{"formula": "a-InGaZnO (In:Ga:Zn = 1:3:6)", "case": "Zn atom (bonded to 5 O at 1.93 to 2.20 Å), quenched structure 1, no defects", "xc": "r2SCAN with semicore states", "remark": "such values missed their lab check; a learned potential made the glass", "⁶⁷Zn C_Q [MHz]": -13.2}
{"formula": "isolated neutral B–Cr atom pair", "case": "pair energy minus the sum of the isolated-atom energies, lowest state found", "xc": "scalar-relativistic LDA", "remark": "not checked against measurements", "interaction energy ΔE_int at 0.35 Å [eV]": 738.1, "interaction energy ΔE_int at 0.4 Å [eV]": 527.3, "interaction energy ΔE_int at 0.45 Å [eV]": 388.8, "interaction energy ΔE_int at 0.5 Å [eV]": 291.6, "interaction energy ΔE_int at 0.6 Å [eV]": 163.9, "interaction energy ΔE_int at 0.7 Å [eV]": 90.38}
{"formula": "HCHO_ads on molybdenum (111)", "xc": "optB88-vdW//rev-vdW-DF2", "remark": "the same calculation in rev-vdW-DF2 missed its lab check on binding energies", "ΔG_ads (harmonic approximation, 200 °C, 10 Pa) [eV]": -0.92, "ΔG_ads (harmonic approximation, 300 °C, 10 Pa) [eV]": -0.67, "ΔG_ads (harmonic approximation, 400 °C, 10 Pa) [eV]": -0.41}
{"formula": "2×1-reconstructed Si₀.₅Ge₀.₅(100) surface, one F per dimer atom", "case": "etch step (*Si)GeF3 + F2(g) → *SiF + GeF4(g) (F2 breaking the last Ge-Si back bond; once the site has reacted with 2 F2), initial bond lengths at one Ge site: Ge–F 1.70, 1.74, 1.75 Å, Ge–Si 2.38 Å, cell area 1.22 nm²", "xc": "r2SCAN+rVV10", "remark": "not checked against measurements; one random arrangement of the alloy", "pre-reaction adsorption energy, negative for a bound state [eV]": -0.13, "ΔE (separated reactants → separated products) [eV]": -6.26}
{"formula": "RuSi", "sg": "Pm-3m", "case": "C migration by the interstitial mechanism, under 1 bar each of CH4 and H2, as if the solution stayed dilute and no compound formed", "xc": "PBEsol + harmonic transition-state theory on rescaled r2SCAN geometries and vibrations", "remark": "not checked against measurements", "log₁₀ of the permeability Φ (atoms m⁻¹ s⁻¹) at 100 °C": -52.0, "log₁₀ of the permeability Φ (atoms m⁻¹ s⁻¹) at 400 °C": -16.3, "log₁₀ of the permeability Φ (atoms m⁻¹ s⁻¹) at 800 °C": 0.4}
{"formula": "P63mc phase of ZnO incorporating 2.6×10²¹ Si atoms per cm³ in place of 6.25% of its Zn atoms", "case": "periodically doped with neutral impurities, r2SCAN cell parameters from before doping, excluding SOC", "xc": "LAK on r2SCAN geometries", "remark": "not checked against measurements", "number of free electrons per dopant atom": 2}
{"formula": "diamond cubic Si", "sg": "Fd-3m, no. 227", "case": "Al_Si-B_Si pair, charge -1, spin 1/2, about C3v symmetry, nucleus: Si with 4 Si at 2.36 to 2.37 Å, 5.75 Å from the atom with the most spin, mean of 3 alike", "xc": "r2SCAN on HSE06 geometries", "remark": "probably depends on the cell's size", "Voronoi spin population of the atom [electrons]": 0.010}
{"formula": "isolated neutral Ca–Ge atom pair", "case": "lowest state identified, spin-unrestricted SCF", "xc": "scalar-relativistic r2SCAN", "net number of unpaired electrons at 1.2 Å": 0.00, "net number of unpaired electrons at 1.3 Å": 0.00, "net number of unpaired electrons at 1.4 Å": 0.00, "net number of unpaired electrons at 1.5 Å": 0.00, "net number of unpaired electrons at 1.6 Å": 0.00, "net number of unpaired electrons at 1.8 Å": 0.00}